We ran rev-vdW-DF2//r²SCAN+rVV10 on HfI4 adsorbed on a full inhibitor layer of butylphosphonic acid (bound by BuPO3H2 + OH* → PC4H10O3* + H2O; 3.3 per nm²) on amorphous HfO2 with 6.7 OH per nm² (1.19 nm² cell) (remark: not checked against measurements; one patch of a glass that a learned potential made) and found that its molecular ΔE_ads (negative for binding) is -0.53 eV.
When N,N-dimethylaniline adsorbed on bare TiN(100) surface (1.16 nm² cell) is calculated with rev-vdW-DF2//r²SCAN+rVV10 (remark: not checked against measurements), the molecular ΔE_ads (negative for binding) is -1.21 eV.
We ran HSE06-D3(BJ)//r²SCAN+rVV10 on (1-ethyl-1,4-cyclohexadiene)(ethylbenzene)ruthenium adsorbed on a full inhibitor layer of bis(dimethylamino)dimethylsilane (bound by SiMe2(NMe2)2 + H* → SiC4H12N* + C2H7N; 2.1 per nm²), less one molecule per cell, on amorphous SiO2 with 4.1 OH per 100 Å² of surface (1.45 nm² cell) (remark: not checked against measurements; one patch of a glass that a learned potential made; the reference layer relaxed to a lower form; the slab has a lower form) and found that its molecular ΔE_ads (negative for binding) is -1.13 eV.
We ran ωB97M-V//r²SCAN+rVV10 on Si2Cl6 adsorbed on amorphous Si3N4 with 4.3×10¹⁴ cm⁻² NH2 and 4.3×10¹⁴ cm⁻² NH (1.16 nm² cell) (remark: not checked against measurements; includes a surface proton's move; one patch of a glass that a learned potential made; the slab has a lower form) and found that its molecular ΔE_ads (negative for binding) is -1.38 eV.
When bis(cyclopentadienyl)ruthenium adsorbed on a full inhibitor layer of aniline (bound by aniline → C6H6N* + ½ H2; 1.9 per nm²) on clean Ru(0001) (1.57 nm² cell) is calculated with optB88-vdW//r²SCAN+rVV10 (remark: not checked against measurements), the molecular ΔE_ads (negative for binding) is -0.97 eV.
We ran rev-vdW-DF2//r²SCAN+rVV10 on (dimethylamino)dimethyl(3,3,3-trifluoropropyl)silane adsorbed on clean Cu(111) (0.88 nm² cell) (remark: this method missed its lab check on desorption; crowded by its periodic images) and found that its molecular ΔE_ads (negative for binding) is -0.79 eV.
When HfI4 adsorbed on a full inhibitor layer of aniline (bound by aniline → C6H6N* + ½ H2; 2.0 per nm²) on bare W(110) (1.48 nm² cell) is calculated with rev-vdW-DF2//r²SCAN+rVV10 (remark: not checked against measurements; the inhibitors move aside, over an unknown barrier), the molecular ΔE_ads (negative for binding) is -2.90 eV.
We ran ωB97M-V//r²SCAN+rVV10 on isopropoxodimethylaluminium adsorbed on a full inhibitor layer of acetic acid (bound by AcOH + OH* → C2H3O2* + H2O; 5.4 per nm²) on amorphous Al2O3 with 7.2 OH per 100 Å² of surface (1.11 nm² cell) (remark: not checked against measurements; one patch of a glass that a learned potential made; the reference layer relaxed to a lower form; the slab has a lower form) and found that its molecular ΔE_ads (negative for binding) is -1.54 eV.
When tetrakis(dimethylamido)hafnium adsorbed on clean Mo(110) (1.12 nm² cell) is calculated with optB88-vdW//r²SCAN+rVV10 (remark: not checked against measurements), the molecular ΔE_ads (negative for binding) is -3.25 eV.